Formula; Symmetry; System; Functional; Remark; Result
Li2MgZnN2; R3m; -; SCAN+rVV10; doubtful: it includes the strain energy of another functional's geometry; formation energy -0.67 eV per atom
Sc2PdCuAl4; Amm2; -; r2SCAN+rVV10; -; D(E) averaged from about 0.2 eV below to about 0.2 eV above E_F 0.285 states/eV per atom
Ba8Sr4O11N; C2; -; PBEsol; -; "unit cell dimension a 10.62 Å; lattice parameter b 7.664 Å; cell parameter along the c axis 12.65 Å"
rhombohedral barium bismuth oxide (11-20) surface; R-3; 12.4 Å film; HSE06; -; calculated E_g^dir 2.346 eV
manganese aluminum (MnAl); Pm-3m; (110)-oriented surface, 6.2 Å film; mBEEF; -; total magnetic moment per atom 1.81 μ_B/atom
Ti9ZnIn2; P4/mmm; neutral vacancy on the Ti sublattice (VTi) (site 3 of 4), 24-atom cell; HISS; -; D(E) averaged from about 0.4 eV below to about 0.4 eV above E_F 0.773 states/eV per atom
CaMg5La2; I4/mmm; -; PBEsol; -; volume 27.7 A^3/atom
TlLaIn2Cl6; R3; -; PBEsol; -; formation energy -1.46 eV per atom
Ag2InGaSeTe3; P1; -; AM05; doubtful: the gap is so narrow that the bands may be inverted; electron effective mass 0.03 m_e
InGa2Sn (100) surface; P4/nmm; 7.4 Å film; PBEsol; -; work function Φ 4.03 eV
Cs3LaI6; P4_2/m; Br-on-I substitution (BrI) (5-fold site), 1 in 24; r2SCAN+D4; doubtful: it includes the strain energy of another functional's geometry; substitution energy -0.48 eV
TiHf4NbC6; P3m1; neutral vacancy on the C sublattice (VC) (site 4 of 6), 48-atom cell; r²SCAN; -; D(E) averaged from about 0.4 eV below to about 0.4 eV above E_F 0.205 states/eV per atom
Hf2RuGe2; P4/mbm; neutral Hf-on-Ru antisite (HfRu), 30-atom cell; PBEsol; -; D(E) averaged from about 0.4 eV below to about 0.4 eV above E_F 0.488 states/eV per atom
MgBeHg6S8; F-43m; -; AM05; doubtful: it includes the strain energy of another functional's geometry; formation energy -0.35 eV per atom
enargite-type Cu3SbS4; -; Cd-on-Sb substitution (CdSb), 1 in 4; HSE06; -; substitution energy 1.38 eV
CaPdZnGa; R3m; (11-20) surface, 8.7 Å film; HSE06; doubtful: it includes the strain energy of another functional's geometry; γ_surf 0.99 J/m²
CuIn; -; (10-10) film, about 11 Å thick; optB86b-vdW; -; work function Φ 4.48 eV
InGaAl3O8; Cm; -; PBEsol; -; volume 10.4 A^3/atom
pyrite palladium dinitride (001) surface; -; 9.7 Å film; HISS; -; ionization energy 4.56 eV
TaNb2Si2Ge4; P1; -; PBEsol; -; "longitudinal wave velocity of the polycrystalline aggregate 6.301 km s⁻¹; isotropic aggregate V_S 3.855 km s⁻¹; Debye temperature from elastic constants 509.9 K"
Mg6Zn3HgS2Te8; Cm; -; PBEsol; -; formation energy -0.64 eV per atom
ordered PbS0.25Se0.75; Pmm2; -; rVV10; -; "calculated maximum gap around the Fermi energy 0.354 eV; calculated electronic gap between occupied and empty levels 0.354 eV"
TaNbMo2P4; P3m1; Cl-on-P substitution (ClP) (site 3 of 8), 12.5% Cl; LDA; -; D(E) averaged from about 0.4 eV below to about 0.4 eV above E_F 0.482 states/eV per atom
Cs2NaTiBr6 (110) surface; Fm-3m; 11.5 Å film; r²SCAN; -; maximum site-projected spin moment 0.932 μB